Computed values

Crystal; Symmetry; Case; Theory; Remark; Result
cubic PtAl₂ (platinum dialuminide); Fm3̄m, cubic; K_Al, chemical-potential range limited by precipitation of the pure elements or by vacancies forming spontaneously, without other compounds as competing phases; optB86b-vdW on r2SCAN geometries; not checked against measurements; "dissolution energy of K from bulk K (Pt-rich) 2.19 eV; dissolution energy of K from bulk K (Al-rich) 3.52 eV"
3C-SiC crystal (F-43m) with 1.5×10²¹ sulfur atoms per cubic centimeter incorporated on 3.12% of its silicon sites; -; periodically repeated neutral impurity with 3m point symmetry, at the pure host's r2SCAN lattice constants, SOC not included; r²SCAN; "not checked against measurements; the conduction band edge is ill-defined"; "shift with doping of the lowest-lying state of the split conduction band minimum (CBM) -0.832 eV; CB-edge spectral weight in the lowest split level 12 %; dopant-induced shift of the second-lowest CBM sublevel 0.040 eV; spectral weight of the second-lowest sublevel of the split CBM 66 %; energy change from undoped to doped crystal for the third-lowest sublevel of the conduction band minimum 0.471 eV; spectral weight of the third-lowest level into which the conduction band edge splits 9 %"
GaAs (gallium arsenide); -; V_Ga-Si_Ga associate, charge -2, Cs symmetry, local vibrational mode: the highest of 3; r²SCAN; -; "mode kinetic energy fraction on the defect Si 0.82; fraction of the mode's kinetic energy on one As atom 2.36 Å from the defect Si atom 0.10; fraction of the mode's kinetic energy on one As atom 2.40 Å from the defect Si atom 0.05; tilt of the defect Si atom's oscillation direction away from ⟨110⟩ 8 deg"
hydrogen-terminated silicon (100)-(2×1) with one hydrogen atom at each end of every dimer; -; "band of the skeletal bend at C bonded to three C and Ru (the higher in wavenumber of 2 such; 2 modes per cell) at the reacting site after the step Si-H* + Ru(EtCp)(dmpd) → Si-Ru(EtCp)* + Hdmpd (dmpd = 2,4-dimethylpentadienyl), A_cell = 1.2 nm²"; r2SCAN+rVV10; the product may have lower forms; "lowest harmonic normal-mode frequency within the band 606 cm^-1; ν̃_harm of the band's highest-wavenumber component 631 cm^-1"